| Formula | Space group | Case | Theory | V/N [Å^3/atom] |
|---|---|---|---|---|
| Pd6SbTe2 | I4mm, No. 107 | at a pressure of 2.5 GPa | HSE06 | 18.6 |